[r2SCAN] Ba12Zn12ZrTiS28 in I4/m, (321) surface (remark: perhaps lowered by a distortion): surface energy = 0.6 J/m²
[r2SCAN] Ni2CuSi in I4/mmm: volume = 11 Å³ per atom
[PBEsol] Zr19O4N17 in P3m1: density = 7.07 g/cm³, energy above competing phases = 62 meV/atom, states at Fermi level = 0.14 per eV per atom
[r2SCAN] cesium hexafluorotantalate(V) in R-3m: calculated band gap = 7.1 eV
[r2SCAN] ZrZnAsN in Pmmn: density = 5.76 g/cm³, energy above competing phases = 36 meV/atom, cohesive energy = 4.76 eV/atom
[r2SCAN+U+rVV10] copper chromate in Cmcm: formation energy = -1.3 eV per atom
[r2SCAN] BaAg3Al2 in Cmcm: bulk modulus = 60 GPa
[PBEsol, at the ground state's structure] paralstonite barium calcium carbonate: estimated depth of Ce³⁺'s 5d level below the conduction band = 1.00 eV